| Crystal | System | Functional | Remark | Result |
|---|---|---|---|---|
| 4H-SiC | defect pair of silicon-site beryllium and carbon-site chlorine, lowest formation energy configuration for each q | DFT-r2SCAN | not checked against measurements | relaxation volume at charge +1, Fermi level at the top of the valence band 7.1 Å³; relaxation volume in charge state +1 with the Fermi level at the conduction band minimum 7.4 Å³; ∂E^f/∂ε_biax, (001) plane, tensile ε > 0, q = +1, EF = VBM -221 meV/%; lowest slope of formation energy vs. tensile strain among defect orientations, uniaxial stress along [100], charge +1, Fermi level at the valence band maximum -93 meV/%; max. dE_f/dε over orientations (uniaxial stress ∥ [100], tensile ε > 0, q = +1, EF = E_VBM) -86 meV/% |
| cubic BN | antimony interstitial, in the energetically most favorable arrangement on its migration route | DFT-r2SCAN | a rival form or path lies close; not checked against measurements | relaxation volume at charge -1, Fermi level at the top of the valence band 29.8 Å³; relaxation volume in charge state -1 with the Fermi level at the conduction band minimum 29.3 Å³ |